Computed values

We ran HSE06 on Al1 Ga1 Mg6 Pd2 (space group Pmm2) (remark: doubtful: it includes the strain energy of another functional's geometry) and found that its E_mix (ref. Mg₃PdGa and Mg₃PdAl, both Pmmn) is 0.745 meV/atom.